DFT results

La2HPO2 [Imm2, #44]
functional: r²SCAN+D4
calculated direct gap E_g^dir: 1.40 eV